Calculated properties

Ru(cyclo[CH2CHCHCHCHCH])(C6H6) adsorbed on Ru(10-15)
functional: rev-vdW-DF2
net charge of the adsorbed species by Bader analysis: -0.73 e
adsorbate-induced work function change, one adsorbate per 1.69 nm²: -0.79 eV
highest harmonic vibrational frequency of the adsorbate: 3061 1/cm

CO adsorbed on bare α-quartz SiO2(0001), closed by siloxane bridges, coverage 0.70 per nm², intact
functional: r2SCAN+rVV10
remark: not checked against measurements
E_slab+ads − E_slab − E_ads,free: -0.13 eV

amorphous In-Ga oxide (In:Ga = 1:5), O atom (bonded to 3 Ga; 2.83 Å from the defect) at an O vacancy holding one H (charge -1; as H on metal; the missing O was bonded to 3 Ga; nearest metals Ga at 1.8 Å, Ga at 1.9 Å, Ga at 2.2 Å, Ga at 3.3 Å and Ga at 3.9 Å)
functional: HSE06 on r2SCAN geometries
remark: such values missed their lab check; a learned potential made the glass; metals trap two of the electrons, and in HSE06 such forms are almost never as stable as charge +1
¹⁷O QCC (C_Q): 4.43 MHz

Si(100)-(2×1), with one H on each dimer atom, dichlorobis(cyclopentadienyl)hafnium adsorbed, 1.18 nm² cell, gas at 10 Pa
functional: transition-state theory on r2SCAN+rVV10
remark: not checked against measurements
common logarithm of the fraction of sites occupied by the intact molecule at equilibrium at 250 °C, disregarding reactions: -9.1

reaction Ni2Si(s) + SiH4(g) → 2 NiSi(s) + 2 H2(g)
functional: RPBE//rev-vdW-DF2
remark: not checked against measurements
electronic reaction energy ΔEr: -0.32 eV
reaction Gibbs energy at 200 °C with all gaseous species at partial pressures of 1 bar: -0.81 eV
reaction Gibbs energy at 300 °C with all gaseous species at partial pressures of 1 bar: -0.90 eV
reaction Gibbs energy at 400 °C with all gaseous species at partial pressures of 1 bar: -0.99 eV

Rh(PF3)_ads → Rh_ads + PF3_ads on rhodium (211)
functional: RPBE//rev-vdW-DF2
remark: this method puts whole depositions too far uphill
reaction energy for separately adsorbed reactants and products: -0.10 eV

indium gallium zinc oxide (ZnInGaO4) (R3m), Cr_Ga center
functional: r2SCAN meta-GGA
QTAIM charge of the Cr atom with the defect in the +3 charge state: 2.23 e
QTAIM charge of the Cr atom with the defect in the +2 charge state: 2.16 e
QTAIM charge of the Cr atom with the defect in the +1 charge state: 2.05 e
QTAIM charge of the Cr atom with the defect in the 0 charge state: 1.86 e

wurtzite GaN (P63mc), interstitial Cr, in the growth that favours it most, with chemical potentials relative to the elements of -0.46 eV for Cr
functional: r2SCAN with HSE06 band edges
remark: a lower state may be missing; an unsure finite-size correction; not checked against measurements
energy of formation for net charge +4 with the electron chemical potential at the VBM: 1.06 eV
energy of formation for net charge +3 with the electron chemical potential at the VBM: 0.24 eV
E_form (EF at midgap): 5.06 eV

ordered Hf0.5Zr0.5O2 (Pc), H_i–Ta_Hf center, polar orthorhombic phase, Hf and Zr in alternate (001) planes, charge 0, C1 symmetry, local vibrational mode: the highest of 3, mainly a stretch of Ta-H
functional: r2SCAN meta-GGA
ω_harm: 1781 1/cm
harmonic LVM frequency ω after D-for-H substitution at the defect: 1268 1/cm

the reaction CF2O* → CF2* + O* on Mo(110)
functional: r2SCAN+rVV10//rev-vdW-DF2
remark: not checked against measurements
reaction energy for separately adsorbed reactants and products: -1.05 eV

gaseous Rh(NMe2)2, name: bis(dimethylamido)rhodium
functional: binary-encounter-Bethe (BEB) theory on Hartree-Fock orbitals with an ωB97M-V threshold
remark: not checked against measurements; its ionization threshold is unsure; Hartree-Fock's electronic state may differ from DFT's
electron-impact TICS at 8 eV: 0.141 Å²
electron-impact TICS at 10 eV: 0.545 Å²
electron-impact TICS at 12 eV: 1.34 Å²
electron-impact TICS at 15 eV: 3.22 Å²
electron-impact TICS at 20 eV: 7.52 Å²
electron-impact TICS at 30 eV: 14.0 Å²

reaction NiO(EtCp)* → NiO* + (EtCp)* on Ni(111)
functional: optB88-vdW//rev-vdW-DF2
remark: this method puts whole depositions too far uphill
reaction energy for separately adsorbed reactants and products: 0.36 eV

amorphous Al2O3 between TiN(001) electrodes with 5.2 more O per nm², O on N's site (in the electrode's outer plane; nearest its centre are O at 0.0 Å, Ti at 2.1 Å and Ti at 2.2 Å) in a stack
functional: PBEsol on r2SCAN geometries
remark: atoms' shifts narrowly missed their lab check; one small model of the interface; the stack has a lower, rebuilt form
defect-induced N 1s core-level binding energy shift (initial-state approximation, mean of 4 atoms at 3.0 Å from the defect centre): 0.01 eV

reaction AlCpCl2* → AlCpCl* + Cl* on Al-terminated θ-CuAl2(001)
functional: r2SCAN+rVV10//rev-vdW-DF2
remark: this method puts whole depositions too far uphill
reaction energy for separately adsorbed reactants and products: 0.11 eV

Gd/Ta co-substituted anatase TiO2 with 1 Gd and 1 Ta on the Ti sublattice per 8 f.u., lowest-energy config. found, stress σ = 0, s.g. P1
functional: r2SCAN+rVV10
remark: not checked against measurements
maximum displacement of oxygen atoms from their ideal sites: 0.61 Å

shorted PbZr0.5Ti0.5O3-based FeCAP (P4mm phase, (001) orientation) with Cu(001) electrodes, 17 cation planes thick, ending in PbO, ordered alloy, fcc Cu strained to fit the film, single domain
functional: r2SCAN+rVV10
remark: not checked against measurements; an interface reacted
out-of-plane electric field Ez inside the film (negative if antiparallel to P): -0.2 MV/cm

bimolecular gas-phase exchange MoF6 + BCl3 → MoClF5 + BCl2F
functional: ωB97X-D3(BJ)
newly formed Mo–Cl bond distance in product 1: 2.24 Å
first-product Mayer bond order for the newly created Mo–Cl bond: 1.19
first product's Hirshfeld charge on molybdenum: 1.06 e
distance between the newly bonded B and F atoms in the second product: 1.32 Å
Mayer bond index for the B-F bond formed in the second product: 1.27
Hirshfeld partial charge q(B) in the second product: 0.25 e

iridium dioxide (IrO2) (P42/mnm), vacancy-assisted W migration, substituting for Ir, as a complex with a vacant Ir site
functional: optB86b-vdW on r2SCAN geometries
remark: the same calculation in r2SCAN missed its lab check; a lower path may be missing
Q at fixed vacancy concentration: 3.44 eV

bare Ru(0001) versus dried amorphous SiO2, with strained, exposed Si and 1.4 free OH per nm², initial uptake of tricarbonyl(trimethylenemethane)ruthenium after the inhibitor aniline (100 Pa; a layer with a one-molecule gap in each cell wherever it stays), precursor gas at 10 Pa
functional: transition-state theory on rev-vdW-DF2//r2SCAN+rVV10 (no better than guessing on published processes)
remark: this method missed its lab check on sticking probabilities; first steps on ideal surfaces, not a film's selectivity; one patch of a glass that a learned potential made; the slab has a lower form; this approach missed its lab check on selectivity; uptake on Ru(0001) may be too high
log10 of the uptake rate on Ru(0001) over that on dried SiO2 (150 °C): 11.3

cubic indium(III) oxide, vanadium substitutional on In, In sublattice position coordinated by 6 O atoms, mean separation 2.19 Å, total spin magnetization 1 μB (charge state +1), 2 μB (charge state 0)
functional: r2SCAN meta-GGA
remark: one charge would lose its carrier to a band; from an extrapolated curve; such barriers missed their lab check, and real ones can be far lower
Marcus activation energy for electron capture by the defect in charge state +1: 0.37 eV

zinc-blende Ge0.5Si0.5 (F-43m), Nb_Ge center, ordered model, q = -1, spin moment 2 μB, without phonon-carrier scattering
functional: HSE06 (partly with r2SCAN force constants) + T-matrix and Boltzmann transport
remark: the same calculation in r2SCAN missed its lab check on dopants that give free carriers; leaves out scattering by the defect's spin or reorientation; from a small supercell, whose images affect the defect strongly; the real, disordered material conducts heat much less well
defect concentration at which κ_latt(300 K) is 10% below its defect-free value: 2.7e+18 per cm³
defect concentration at which κ_latt(300 K) is 50% below its defect-free value: 4.7e+19 per cm³

tetragonal (P42/nmc) ZrO2 with Ce on 6.25% of the cation sites, clamped to the polar phase's (111) plane at -1% biaxial strain, in its own lowest orientation, one quasi-random Zr30Ce2O64 cell
functional: DFT-LDA
remark: the same calculation in r2SCAN+rVV10 missed its lab check
ΔE vs. polar Pca21 film: -7.7 meV per formula unit

wurtzite Al0.83Sc0.17N with 2.08% In on the cation sublattice, zero stress, single Al39Sc8InN48 SQS, lowest-energy unconstrained switching path found, 48 f.u. reversed
functional: r2SCAN+rVV10
remark: not checked against measurements
transition-state energy for polarization switching, relative to the initial polar state: 81.0 meV per formula unit

Mo3Si (Pm-3n), 0.2 at.% excess Mo
functional: PBEsol + dilute-defect thermodynamics
remark: the same calculation in r2SCAN missed its lab check on diffusion in compounds
Q_eff (E_f + Em) for diffusion via Mo vacancies at 300 °C: 3.93 eV
Q_eff (E_f + Em) for diffusion via Si vacancies at 300 °C: 6.11 eV
apparent diffusion activation energy at 300 °C, Mo antisite–vacancy complex mechanism, formation plus migration: 5.53 eV
apparent diffusion activation energy at 300 °C, Si antisite–vacancy complex mechanism, formation plus migration: 7.76 eV
effective activation energy for divacancy-mediated diffusion at 300 °C (formation + migration): 6.16 eV
Q_eff (300 °C, Mo interstitial, formation + migration): 7.84 eV